Calculated properties

## HgCuAgI<sub>2</sub>Br<sub>2</sub> [C2]
r2SCAN+rVV10 results
pressure coefficient of the mean refractive index: 46.25 10⁻³ per GPa
maximum stress-optic coefficient: 229.6 per TPa
max. AOFM for longitudinal acoustic waves: 214.81 10⁻¹⁵ s³/kg
maximum Brillouin figure of merit n⁷p²/(ρv): 2630.6 10⁻⁹ m² s/kg

## Na3H3TeSe2 [P3m1]
r2SCAN+rVV10 results
pressure coefficient of the mean refractive index: 30.72 10⁻³ per GPa
maximum stress-optic coefficient: 80.2 per TPa
max. AOFM for longitudinal acoustic waves: 29.59 10⁻¹⁵ s³/kg
maximum Brillouin figure of merit n⁷p²/(ρv): 558.2 10⁻⁹ m² s/kg